Computed values

At the vdW-DF-cx level, AsGaP2Se6 (space group R3) shows a mean electron effective mass of 0.25 m_e.